Calculated properties

crystal & space group & system & method & remark & result \\
\hline
SiH2I2 adsorbed on Si(110), with one H on each top Si atom & - & coverage 0.80 per nm², intact & r2SCAN+rVV10 & not checked against measurements & adsorption energy (negative if bound) -0.36 eV \\
the reactant complex of the gas-phase oxidative addition Pt(CH3)2(CO) + CH3CH2I → Pt(C2H5)(CH3)2I(CO) & - & singlet & ωB97M-V//ωB97X-D3(BJ) & not checked against measurements & relative enthalpy at 298 K (vs. separated reactants) -78.1 kJ/mol \\
alpha-aluminium oxide & - & Tc-on-Al substitution (Tc_Al), charge 0, spin 1, about C1 symmetry, nucleus: Al with 6 O at 1.85 to 1.98 Å, 3.51 Å from the atom with the most spin & r2SCAN on HSE06 geometries & the isotropic part lacks core polarization & isotropic ²⁷Al HFCC 6.12 MHz; ²⁷Al anisotropic hyperfine constant b (A∥ = a + 2b) 0.78 MHz \\
wurtzite GaN & P63mc & Cd on Ga's site next to Sn on Ga's site, in its lowest form at each charge & HSE06 hybrid DFT & not checked against measurements & charge-state transition level (+/0) referenced to the VBM 0.11 eV; pressure dependence of the (+1/0) level above E_V, d(E_T − E_V)/dP -5 meV/GPa; ∂(E_CBM − ε(+1/0))/∂P 43 meV/GPa \\
PH adsorbed on Al/Cu-terminated θ-CuAl2(101) & - & - & r2SCAN+rVV10//rev-vdW-DF2 & the same calculation in rev-vdW-DF2 missed its lab check & formation energy ΔE_f with respect to gaseous PH₃ and H₂ -0.86 eV \\
amorphous oxide of In and Zn in the atomic ratio 1:2 & - & O atom (bonded to 4 In; 3.83 Å from the defect) at an O vacancy with one H 2.9 Å away (charge -1; as H on metal; the missing O was bonded to 1 In and 3 Zn; the metals nearest to the vacant site are Zn at 1.5 Å, Zn at 1.6 Å, Zn at 1.9 Å, In at 2.7 Å and In at 2.9 Å) & r2SCAN meta-GGA & not checked against measurements; a learned potential made the glass; metals trap two of the electrons, and in HSE06 such forms are almost never as stable as charge +1; without the cell's charged background, about 0.2 eV higher per unit of positive charge; with the core hole its sign may differ & O 1s binding energy shift in the initial-state approximation, relative to the O mean in the pristine film 0.04 eV; initial-state ΔBE(O 1s) vs. the same atom without the defect -0.06 eV \\
hydroxylated anatase TiO₂(001) at a terminal OH coverage of 4.7 nm⁻² & - & surface Ti atom (bonded to 4 O, and to O of the adsorbate; 1.4 Å below the adsorbate-free surface's top heavy atom) beside adsorbed atomic O, adsorbate coverage of 0.78 per nm² & PBEsol ΔSCF on r2SCAN+rVV10 geometries & the real surface's full reconstruction is left out; its calibration, in a metal, may not carry over; a bond of the surface opens; less sure for a transition metal in a compound & Ti 2p3/2 binding energy (referenced to the vacuum level of the adsorbate-free surface, calibrated to one measured line) 462.69 eV \\
amorphous oxide of In and Ga in the atomic ratio 1:5 & - & Ga atom (bonded to 4 O and 1 H; to 5 O without the defect; 1.74 Å from the defect) at an O vacancy with one H 2.9 Å away (charge -1; as H on metal; the missing O was bonded to 4 Ga; the metals nearest to the vacant site are Ga at 1.4 Å, Ga at 1.5 Å, Ga at 2.4 Å, Ga at 3.5 Å and Ga at 3.8 Å) & r2SCAN meta-GGA & not checked against measurements; a learned potential made the glass; metals trap two of the electrons, and in HSE06 such forms are almost never as stable as charge +1; without the cell's charged background, about 0.2 eV higher per unit of positive charge; with the core hole its sign may differ & Ga 1s binding energy shift in the initial-state approximation, relative to the Ga mean in the pristine film 0.06 eV; initial-state ΔBE(Ga 1s) vs. the same atom without the defect 0.15 eV \\
gaseous Ti(iPr)Cl3 & - & name: trichloro(isopropyl)titanium & CCSD(T)//ωB97X-D3(BJ) & not checked against measurements & vertical IE 9.64 eV; first adiabatic ionization energy 8.94 eV; EA_v 1.57 eV; adiabatic electron affinity (EA_a) 2.06 eV; E(neutral) − E(anion) at the anion's equilibrium geometry 2.45 eV \\
the reaction Si3H8* → SiH3SiH2SiH2* + H* on Si-terminated PtSi(011) (axes b < a < c) precovered with 3.8 CH3 per nm² & - & 1.58 nm² cell & optB88-vdW//rev-vdW-DF2 & not checked against measurements & ΔE_rxn (species adsorbed separately) -1.27 eV \\
Ta₂N (ditantalum nitride) & P3̄m1 & suspended 1.08 nm diameter [21̄1̄0]-oriented nanowire, 21 atoms per unit cell, composition Ta₁₄N₇ & PBEsol on rescaled r2SCAN geometries & - & highest atom-resolved magnetic moment 0.30 μ_B; algebraically smallest magnetic moment on any atom (largest moment defined as positive) -0.19 μ_B; Σμ_i over all atoms in the 21-atom cell 0.28 μ_B \\
amorphous oxide of Ga and Zn in the atomic ratio 1:5 & - & Zn atom (bonded to 4 O; 2.46 Å from the defect) at interstitial H (charge -1; as a hydroxyl; nearest metals Zn at 2.4 Å, Zn at 2.4 Å, Zn at 2.5 Å, Ga at 2.6 Å and Zn at 2.8 Å) & r2SCAN meta-GGA & not checked against measurements; a learned potential made the glass; metals trap two of the electrons, and in HSE06 such forms are almost never as stable as charge +1; without the cell's charged background, about 0.2 eV higher per unit of positive charge; with the core hole its sign may differ & Zn 1s binding energy shift in the initial-state approximation, relative to the Zn mean in the pristine film 0.18 eV; initial-state ΔBE(Zn 1s) vs. the same atom without the defect 0.08 eV \\
one Sc atom on free-standing monolayer 1H-MoTe2 with two Te vacancies, one in each face and as close as they can be & - & where it lands & r2SCAN+rVV10 & this method missed its lab check & out-of-plane distance from the centre plane of the sheet 2.02 Å \\
amorphous oxide of In and Zn in the atomic ratio 5:1 & - & In atom (bonded to 5 O; to 6 O without the defect; 2.45 Å from the defect) at an O vacancy (charge +2; the missing O was bonded to 2 In and 1 Zn; nearest metals Zn at 2.3 Å, In at 2.3 Å, In at 2.5 Å, Zn at 3.0 Å and Zn at 3.1 Å) & LAK on r2SCAN geometries & such values missed their lab check, which had only other elements; a learned potential made the glass; the sign means little, as η is near 1 & ¹¹⁵In NQCC (C_Q) -255 MHz \\
pristine (0001) facet of Ti & - & ordered monolayer of the thiol C4H10S (R-SH → RS* + ½ H2, R = butyl), Γ = 4.49 molecules nm⁻², 1/cell & rev-vdW-DF2 & this kind of calculation missed its lab check; r2SCAN+rVV10's magnetism here may be an artefact; such tilts were far too large; without spin, though the layer may be magnetic & chain tilt with respect to the substrate normal 44 degrees \\
zinc-blende ZnS(110) with 1 ML of H₂S (one per surface Zn), one third dissociated to SH + H & - & reaction S-H* + Ti(NMe2)4 → S-Ti(NMe2)3* + HNMe2 (first ligand exchange), surface supercell of 1.22 nm² & r2SCAN+rVV10 & not checked against measurements; the reference surface relaxed to a lower form & reactant adsorption energy (negative if bound) -0.70 eV; reaction energy ΔE, separated reactants → separated products -1.11 eV; reaction energy from separated reactants to adsorbed products, before desorption -1.90 eV; desorption energy of the gaseous product 0.79 eV \\
monoclinic hafnium dioxide & - & Ta-N pair (Ta_Hf–N_O), O site in a shell of 4 Hf, mean radius 2.20 Å, charge states -1 and -2 with net moments of 1 μB and 2 μB respectively & r2SCAN meta-GGA & the pair isn't bound at some charges; one charge would lose its carrier to a band; such barriers missed their lab check, and real ones can be far lower & classical electron-capture energy barrier from the crossing of the configuration-coordinate curves, initial charge -1 0.20 eV \\
amorphous In-Ga-Zn oxide (In:Ga:Zn = 1:2:1) & - & O atom (bonded to 1 In and 3 Ga; 3.86 Å from the defect) at interstitial H (charge -1; as a hydroxyl; nearest metals Ga at 2.5 Å, Ga at 2.5 Å, Ga at 2.8 Å, In at 2.8 Å and In at 3.0 Å) & LAK on r2SCAN geometries & such values missed their lab check; a learned potential made the glass; it may ionize in a larger cell; metals trap two of the electrons, and in HSE06 such forms are almost never as stable as charge +1; includes a lasting rearrangement of the glass; the sign means little, as η is near 1 & C_Q (e²qQ/h) of ¹⁷O -1.31 MHz \\
Cl on O's site in amorphous Ga-Zn oxide (Ga:Zn = 2:1) & - & mean over sites, Fermi level at the conduction band minimum, against ½Cl2 and ½O2 & DD-PBE0 & a learned potential made the glass; not checked against measurements; some of its traps are shallow in r2SCAN, and may ionise in a larger cell & defect formation energy, q = -1 2.39 eV \\
surface reaction SiCl₄(a) → SiCl₃(a) + Cl(a) on the Si termination of Mo₃Si(110) in the presence of 5.9 preadsorbed Si atoms per nm² & - & A = 1.35 nm² & r2SCAN+rVV10//rev-vdW-DF2 & the same calculation in rev-vdW-DF2 missed its lab check on clean surfaces' barriers & forward activation barrier from the adsorbed reactant 1.21 eV; E_a,rev (from separately adsorbed products) 1.02 eV; TS energy vs. gas-phase reactant 0.79 eV \\
non-crystalline MgAl₂O₄ & - & one N2 molecule, at one cell's bottleneck, in a ring of 3 Al, 2 Mg and 5 O atoms, centred 1.63 Å from the nearest atom of the undisturbed glass, closest contact N to O 2.28 Å & r2SCAN+rVV10 & a learned potential made the glass; bonds of the glass change; a lower path may be missing & site-to-site jump distance across the barrier 2.8 Å; largest shift in position of a glass atom from before to after the hop 2.4 Å; activation energy for that single hop out of the shallower well (coarser computational settings) 0.26 eV; migration energy E_m for that individual jump from its deeper side, computed with coarser settings 2.46 eV \\
gas-phase dissociative ionization e⁻ + IrCp(vtms) → Ir(vtms) + Cp⁺ + 2 e⁻ & - & vtms: vinyltrimethylsilane & r2SCAN-D4//ωB97X-D3(BJ) & not checked against measurements & thermochemical threshold E_th(0 K) 12.35 eV \\
ordered Hf₀.₅Zr₀.₅O₂ & Pc & W-Si pair (W_Hf–Si_Hf), polar orthorhombic phase, Hf and Zr in alternate (001) planes, charge +1, spin 1/2, about C1 symmetry, nucleus: Si with 4 O at 1.64 to 1.69 Å, part of the defect, 4.15 Å from the atom with the most spin & PBEsol on HSE06 geometries & - & ∫(ρ↑ − ρ↓) dV over the atom's Voronoi cell 0.000 electrons \\
β-gallia & C2/m & Ge-Fe pair (Ge_Ga–Fe_Ga), energetically preferred configuration in each charge state & HSE06 hybrid DFT & the pair may not be bound; the supercell may bias an open shell's anisotropy; not checked against measurements & shift of the defect formation energy on -1.5% hydrostatic volume change, q = +2, Fermi level pinned at the valence band maximum -25 meV; shift of the defect formation energy on +1.5% hydrostatic volume change, q = +2, Fermi level pinned at the valence band maximum 21 meV; E_form(ε_biax = -2%) − E_form(ε_biax = 0), (001) plane, q = +2, E_F = E_V -75 meV; E_form(ε_biax = +2%) − E_form(ε_biax = 0), (001) plane, q = +2, E_F = E_V 246 meV; formation energy change ΔE_form at the VBM for defect charge +2 (uniaxial stress ∥ [100], -1% strain) -34 meV; formation energy change ΔE_form at the VBM for defect charge +2 (uniaxial stress ∥ [100], +1% strain) 33 meV \\
β-Si₃N₄(101̄0) slab capped with 4.5 NH₂/nm² and 4.5 NH/nm² & - & etch step (*N)3SiF + HCl(g) → (*N)2SiClF + *NH (HCl breaking the Si-N back bond), in-plane cell area of 1.32 nm² & transition-state theory on rev-vdW-DF2//r2SCAN+rVV10 & r2SCAN+rVV10 missed its lab check on barriers; a higher saddle may lie on the way; a proton is already shared or passed in the adsorbed state & log10 of the rate constant in s⁻¹ for reaction from the adsorbed state at 25 °C -21.9; log10 of the rate constant in s⁻¹ for reaction from the adsorbed state at 250 °C -7.1; log10 of the rate constant in s⁻¹ for reaction from the adsorbed state at 600 °C 0.8 \\
pristine copper (111) substrate & - & Al atom (in C2H6Al; bonded to 2 C, and to 3 Cu of the surface) of the adsorbed product of the step AlMe3 → AlMe2* + Me*, adsorbate coverage of 1.14 per nm² & RPBE ΔSCF on r2SCAN+rVV10 geometries & its lab check passed, but had no case like this; its calibration, in a metal, may not carry over; the product may have lower forms & Al 2p3/2 core-level binding energy (CLBE, Fermi-level reference, aligned to one measured peak) 72.41 eV \\
Al(C₂H₅)₃* → Al(C₂H₅)₂* + C₂H₅* on I-precovered, Al-terminated Al₃Ta(110) (5.0 I/nm²) & - & A = 1.4 nm² & r2SCAN+rVV10//rev-vdW-DF2 & the same calculation in rev-vdW-DF2 missed its lab check on clean surfaces' barriers; the saddle has no imaginary mode on a rigid slab; it binds differently on the clean surface; the clean surface's value is doubtful & E_TS(covered) − E_TS(clean), both relative to the gas phase 0.87 eV \\
SiC (silicon carbide) & P6₃mc & Al_i at the C-terminated core of the 90° Shockley partial of a basal-plane dislocation, 4H polytype, Burgers vector 1/3⟨1-100⟩, line along ⟨11-20⟩, glide plane (0001), core structure: glide set, with the double-period reconstruction, one defect per 12.3 Å of line & dielectric-dependent r2SCAN hybrid on r2SCAN geometries & the same calculation in r2SCAN missed its lab check in Si & E_b to the dislocation (E_b > 0 attractive), E_F at midgap, q_core = +1, q_bulk = +3 3.73 eV \\
gaseous BeCl & - & name: beryllium monochloride & binary-encounter-Bethe (BEB) theory on G0W0 levels//ωB97X-D3(BJ) & not checked against measurements & electron energy at which the ionization cross section peaks 60 eV \\
P21/c HfO₂ co-doped with 3.12% Al on the cation sublattice and 1.56% H on the anion sublattice & - & stress-free, Hf₃₁AlO₆₃H SQS supercell, one configuration & DFT (PBEsol) & not checked against measurements & calculated VBM–CBM gap (counting any defect levels) 3.94 eV \\
aqueous conversion of [Sc(C2H4NO2)(OH)(H2O)4]⁺ (pentagonal bipyramidal, singlet, ligand bound by 1 amine N and 1 carboxyl O) to [Sc(C2H4NO2)(OH)(H2O)3]⁺ (octahedral, singlet, ligand bound by 1 amine N and 1 carboxyl O) & - & balanced by liquid water; ligand, in any protonation state: glycinate & r2SCAN-D4/SMD//B3LYP-D4 with no outer waters & not checked against measurements & ΔG°(25 °C) -1.5 kJ/mol \\
pristine tungsten (100) surface & - & one impact of a neutral 25 eV He atom, normally incident, aimed 1.81 Å from one top-layer W atom and 1.89 Å from another, substrate temperature 0 K, depths relative to the highest substrate atom, negative above it & r2SCAN molecular dynamics & one trajectory, not a mean & distance from the projectile to the nearest atom at 12.2 fs 1.33 Å; distance from the projectile to the nearest atom at 14.5 fs 1.39 Å; distance from the projectile to the nearest atom at 24.6 fs 1.02 Å; distance from the projectile to the nearest atom at 38.6 fs 1.64 Å; distance from the projectile to the nearest atom at 75.2 fs 1.33 Å; distance from the projectile to the nearest atom at 122.8 fs 1.45 Å \\